| compound | space group | functional | result |
|---|---|---|---|
| NdCdTl | P63/mmc | DFT-r2SCAN | N(E_F) 0.50 per eV per atom |
| Zr3InS | C2/m | DFT-r2SCAN | electric field gradient V_zz at In -11.1 ×10²¹ V/m²; In-site field-gradient asymmetry parameter 0.96; size of the In NMR quadrupolar coupling C_Q 206 MHz; highest NQR transition frequency for In 31.7 MHz; electric field gradient V_zz at S -1.22 ×10²¹ V/m²; S-site field-gradient asymmetry parameter 0.78 |
| Ru2Te3Se | Pm | r2SCAN+rVV10 | ε″ (interband, 3 eV) 16; ε″ (interband, 5 eV) 8.3 |
| SnTa(PO4)3 | R3c | DFT-r2SCAN | electron band mass 2.60 m0 |
| Tl3CeY2Se6 | C2/m | r2SCAN+rVV10 | atomic volume 29.4 Å³/atom |
| Hf2Ni2Si3 | Cmcm | DFT-r2SCAN | bandgap calculated with spin–orbit coupling (SOC) 0.00 eV |
| Cs2Hf(BO3)2 | R-3m | r2SCAN+rVV10 | energy separation between the two highest valence bands 0.38 eV |
| Ca2Co3As4 | P-4m2 | DFT-r2SCAN | magnetic polarization J 0.19 T; spin polarization at the Fermi level -6 % |
| Ca2Co2SiC | Immm | DFT-r2SCAN | average imaginary part of the interband relative permittivity (800–2500 nm) 17 |
| Tl2Sr3I8 | C2/m | DFT-r2SCAN | r2SCAN band gap before spin-orbit correction 4.02 eV |
| La8CoNiRh2 | Cmmm | DFT-r2SCAN | orbital-resolved DOS at E_F for La 5d (eV⁻¹ per La atom) 0.88; orbital-resolved DOS at E_F for La 4f (eV⁻¹ per La atom) 0.083; orbital-resolved DOS at E_F for Co 3d (eV⁻¹ per Co atom) 0.25; orbital-resolved DOS at E_F for Ni 3d (eV⁻¹ per Ni atom) 0.16; orbital-resolved DOS at E_F for Rh 4d (eV⁻¹ per Rh atom) 0.14 |
| Yb2Zn17 | R-3m | DFT-r2SCAN | compression modulus 86 GPa |
| (NH4)4P2O7 | C2/c | r2SCAN+rVV10 | mean Bader atomic volume of nitrogen 17.4 Å³; mean Bader atomic volume of hydrogen 2.5 Å³; mean Bader atomic volume of phosphorus 3.0 Å³; mean Bader atomic volume of oxygen 17.8 Å³ |
| Tl3PbCl5 | P41 | r2SCAN+rVV10 | bulk modulus divided by modulus of rigidity 3.28; longitudinal sound velocity 2.38 km s⁻¹; shear-wave speed c_s 1.11 km s⁻¹; average sound speed v_avg 1.25 km s⁻¹; Debye temperature θ_D 122 K; minimum lattice thermal conductivity 0.27 W/m·K |
| SrNiGeN | P4/nmm | DFT-r2SCAN | N(E_F) 0.30 per eV per atom |
| Sr2LaTe3 | P-3m1 | r2SCAN+rVV10 | CIE 1976 lightness 43; a* -2; color parameter b* -19; chroma (C*_ab) 19 |